Simulation summary

1. TiCrMo in No. 74: PBEsol density of states N(E) averaged over approximately E$_F$ ± 0.4 eV 0.711 states/eV per atom, Voigt–Reuss–Hill shear modulus 69.44 GPa, Hill Young's modulus E$_H$ 187.5 GPa, Γ-point frequency of the computational cell's topmost phonon branch 398.2 1/cm, energy of mixing ΔE$_{mix}$ (reference states: TiCr$_2$ and TiMo$_2$, both in space group Fd$\bar{3}$m) 26.74 meV/atom, Poisson's ratio (Voigt–Reuss–Hill average) 0.350
2. TaMnRu2 in P4/mmm: HSE12s density of states N(E) averaged over approximately E$_F$ ± 0.4 eV 0.374 states/eV per atom, electron spin polarization in an energy window around E$_F$ 61.10 %, highest spin magnetic moment among all atomic sites 4.325 μ_B
3. Ge$_2$S$_3$Te in No. 31: rev-vdW-DF2 (remark: doubtful: it relaxed to a cell whose proportions differ from the given one's by over 8%) density of states N(E) averaged over approximately E$_F$ ± 0.4 eV 0.320 states/eV per atom
4. Pd$_3$CuAg$_2$O$_6$ in No. 10: PBEsol+U density of states N(E) averaged over approximately E$_F$ ± 0.4 eV 0.430 states/eV per atom
5. Pt2Co4AlGa5 in I4/mmm: vdW-DF2 density of states N(E) averaged over approximately E$_F$ ± 0.4 eV 0.417 states/eV per atom
6. Pd$_2$CuZn in No. 65: vdW-DF3-opt1 density of states N(E) averaged over approximately E$_F$ ± 0.4 eV 0.235 states/eV per atom
7. TiVB$_4$ in No. 191, 2 + 2 superlattice: r2SCAN+rVV10 density of states N(E) averaged over approximately E$_F$ ± 0.4 eV 0.272 states/eV per atom
8. BaLaZn4 in P6/mmm: BLYP density of states N(E) averaged over approximately E$_F$ ± 0.4 eV 0.856 states/eV per atom
9. CuS in No. 186, +1.2% biaxial strain in the (0001) plane: r2SCAN density of states N(E) averaged over approximately E$_F$ ± 0.4 eV 0.789 states/eV per atom, energy difference ΔE with respect to the unstrained lattice 1.932 meV/atom, ⟨σ$_∥$⟩ (tension positive) 1.472 GPa
10. NbVN$_2$ in No. 25, 3 + 3 superlattice: PBEsol density of states N(E) averaged over approximately E$_F$ ± 0.4 eV 0.189 states/eV per atom
11. BaNbP$_2$O$_8$ in No. 12, +1.5% uniaxial strain along [100]: OFR2 (remark: doubtful: a missing or small moment may come from starting with too little spin, or none) density of states N(E) averaged over approximately E$_F$ ± 0.4 eV 0.494 states/eV per atom
12. Zr$_2$AlC in No. 12: BEEF-vdW density of states N(E) averaged over approximately E$_F$ ± 0.4 eV 0.414 states/eV per atom
13. Ta$_4$Nb$_4$NiPd$_3$ in No. 107: PBEsol density of states N(E) averaged over approximately E$_F$ ± 0.4 eV 0.779 states/eV per atom, energy of mixing ΔE$_{mix}$ (reference states: TaNbPd and TaNbNi, both in space group P4/nmm) 9.729 meV/atom
14. TiVGe in No. 129: HSE12s+SOC density of states N(E) averaged over approximately E$_F$ ± 0.4 eV 0.427 states/eV per atom
15. IrSn in No. 63: PBEsol density of states N(E) averaged over approximately E$_F$ ± 0.4 eV 0.451 states/eV per atom, Γ-point frequency of the computational cell's topmost phonon branch 206.5 1/cm
16. YAgZn in P-6m2, on the lattice of YAgAl: r2SCAN density of states N(E) averaged over approximately E$_F$ ± 0.4 eV 0.677 states/eV per atom, direction-averaged ω$_p$ 5.074 eV, free-carrier plasma energy in the ab plane 5.175 eV, bare c-axis plasma frequency ω$_p$,c 4.866 eV, direction-averaged resistivity scaling figure of merit (ρ$_{0λ}$) 11.37 10⁻¹⁶ Ω m², bulk resistivity × MFP, basal plane 11.55 10⁻¹⁶ Ω m²
17. NiTa$_2$S$_6$ in No. 136: PBEsol density of states N(E) averaged over approximately E$_F$ ± 0.4 eV 0.470 states/eV per atom, Γ-point frequency of the computational cell's topmost phonon branch 447.9 1/cm
18. Au$_2$Ag$_8$InSb in No. 12, at 5 GPa: HSE12 (remark: doubtful) density of states N(E) averaged over approximately E$_F$ ± 0.4 eV 0.191 states/eV per atom
19. Pt$_{10}$InGa in No. 12: WC density of states N(E) averaged over approximately E$_F$ ± 0.4 eV 0.834 states/eV per atom
20. Sc$_8$Zr$_2$ZnHg in No. 139, +2% uniaxial strain along [110], other dimensions held: PBEsol density of states N(E) averaged over approximately E$_F$ ± 0.4 eV 1.375 states/eV per atom, energy difference ΔE with respect to the unstrained lattice 3.068 meV/atom, uniaxial stress σ (positive in tension) 2.112 GPa
21. Sc$_3$ZrTi$_2$Co$_6$ in No. 65: r2SCAN (remark: doubtful) density of states N(E) averaged over approximately E$_F$ ± 0.4 eV 0.405 states/eV per atom, electron spin polarization in an energy window around E$_F$ 53.08 %, Γ-point frequency of the computational cell's topmost phonon branch 301.4 1/cm, highest spin magnetic moment among all atomic sites 1.279 μ_B, energy of mixing ΔE$_{mix}$ (reference states: ScTiCo$_2$ and ScZrCo$_2$, both in space group P4/mmm) 10.56 meV/atom
22. InGa$_3$P$_2$Bi$_2$ in No. 38: WC density of states N(E) averaged over approximately E$_F$ ± 0.4 eV 0.128 states/eV per atom
23. Ni$_4$Al in No. 87: r2SCAN+rVV10 density of states N(E) averaged over approximately E$_F$ ± 0.4 eV 1.268 states/eV per atom
24. Mg$_3$Y$_6$CuNi$_2$ in No. 65: AM05 density of states N(E) averaged over approximately E$_F$ ± 0.4 eV 0.824 states/eV per atom